Computed values

DFT-LDA run on MgCd3Zn2Te4S2 [Cm] (remark: doubtful: it includes the strain energy of another functional's geometry) finished: alloy formation enthalpy from the Cm parent compounds MgCd3Zn2S6 and MgCd3Zn2Te6 = 28.39 meV per atom